DFT results

Compound & Symmetry & System & Functional & Result \\
\hline
tetragonal TlAuCs2I6 & P4/mmm, #123 & - & LDA & DOS within ~0.2 eV of E_F 0.252 states/eV per atom \\
Rb3Lu2P3 & R-3m & - & WC & DOS within ~0.2 eV of E_F 0.433 states/eV per atom \\
orthorhombic AgCoSi2 & Pmn21, #31 & - & r²SCAN & DOS within ~0.2 eV of E_F 0.403 states/eV per atom \\
tetragonal RuNb & - & +3.6% shear strain between [110] and [001] & GGA-PBE & DOS within ~0.2 eV of E_F 1.184 states/eV per atom; mean carrier speed at the Fermi energy 4.494 10⁵ m/s; energy difference ΔE with respect to the unstrained lattice 3.441 meV/atom; τ 1.880 GPa \\
hexagonal niobium diboride & - & -2% uniaxial strain along [0001] & rev-vdW-DF2 & DOS within ~0.2 eV of E_F 0.317 states/eV per atom; mean carrier speed at the Fermi energy 8.484 10⁵ m/s \\
tetragonal VWN2 & P4/mmm, #123 & - & GGA-PBE & DOS within ~0.2 eV of E_F 0.729 states/eV per atom; mean carrier speed at the Fermi energy 4.241 10⁵ m/s; near-E_F spin polarization 18.14 %; max. atomic spin moment m_s 0.942 μ_B \\
Zr2Ti2NbN5 & C2/m & -1% biaxial strain in the (001) plane & LDA & DOS within ~0.2 eV of E_F 0.391 states/eV per atom \\
Sr2RuNbO6 & I4/m & - & rSCAN & DOS within ~0.2 eV of E_F 0.318 states/eV per atom; near-E_F spin polarization -99.88 %; max. atomic spin moment m_s 0.819 μ_B \\
tetragonal Ni2Pt5CoFe2 & P4mm, #99 & -1% biaxial strain in the (100) plane & GGA-PBE & DOS within ~0.2 eV of E_F 1.081 states/eV per atom; near-E_F spin polarization -45.95 %; max. atomic spin moment m_s 2.938 μ_B; energy difference ΔE with respect to the unstrained lattice 3.535 meV/atom; mean in-plane normal stress in the tension-positive convention -4.131 GPa \\
monoclinic PdPt3GeSi3 & Pm, #6 & - & revTPSS & DOS within ~0.2 eV of E_F 0.252 states/eV per atom \\
monoclinic Al5Ni & C2/m, #12 & -1.5% uniaxial strain along [100] & GGA-PBEsol & DOS within ~0.2 eV of E_F 0.367 states/eV per atom \\
trigonal MoSnS4 & P3m1, #156 & - & vdW-DF-C09 & DOS within ~0.2 eV of E_F 0.221 states/eV per atom \\